At the PBEsol level, ordered InP0.25As0.5Sb0.25 (R3m) (+1% biaxial strain in the (0001) plane) shows an energy relative to the unstrained cell of 1.938 meV/atom and a mean in-plane stress, positive in tension of 1.058 GPa.
According to SevenNet-l3i5+D3(BJ) (machine-learned potential), HfSn3S2Se6 (P3m1) has a shear modulus (Hill average) of 17.33 GPa, a Young's modulus (Hill average) of 44.27 GPa, an elastic constant C11 of 98.08 GPa, an elastic constant C12 of 37.38 GPa, an elastic constant C13 of 15.39 GPa and an elastic constant C33 of 28.83 GPa.